[r2SCAN] Ba3In2WO9 (Immm): static permittivity = 30.6
[r2SCAN+U and HSE06] Zn3V4(PO4)6 (P-1): static permittivity = 9.4
[r2SCAN+rVV10 and HSE06] CuTa2F12 (P-1): static permittivity = 5.6
[r2SCAN] Ta2Ir2GaSb (I-42d): static permittivity = 24.9
[r2SCAN] perovskite yttrium scandate: static permittivity = 26.1; vs observed: YScO3 (amorphous): static permittivity = 17 (film)
[PBEsol+U] La4RhO7 (C2/m): static permittivity = 25.5
[r2SCAN and r2SCAN+rVV10] Cd8Te7Se (F-43m): static permittivity = 10.5
[r2SCAN+U+rVV10 and HSE06] CrSO4·5H2O (P-1): static permittivity = 5.8
[r2SCAN] Tm2ZnS4 (Pnma): static permittivity = 13.1
[r2SCAN and HSE06] alpha-gadolinium molybdate: static permittivity = 12.0; vs observed: Gd2Mo3O12 (Pba2): static permittivity = 10 (298 K, constant stress)
[PBEsol+U] SrRhRuO6 (P312): static permittivity = 27.0
[r2SCAN] Cu2HgSiSeS3 (Cm): static permittivity = 13.8
[r2SCAN+U and HSE06] NiInGaO4 (Imma): static permittivity = 9.5
[r2SCAN] Ge(SeO3)2 (P21/c): static permittivity = 7.4
[r2SCAN] BaLaF5 (P4/mmm): static permittivity = 16.5
[r2SCAN] Ruddlesden-Popper Ca4Ti3O10: static permittivity = 195.0